DFT results

Formula	Space group	Method	G [GPa]	E [GPa]
LiNbB2H	Pmmn	r²SCAN	82	194
Rb3LiBe4As4	P-3m1	r2SCAN+rVV10	34	81
γ''-NbNi3	-	r²SCAN	96	254
TiBe2	P6/mmm	r²SCAN	121	278
Hf6CuGa2	P-62m	r²SCAN	71	180
TmNi4B4	P42/n	PBE	73	196
Cs3Mg2ZnBi3	Pmmn	r2SCAN+rVV10	11	27
MAX-phase V2GaC	-	r²SCAN	131.9	321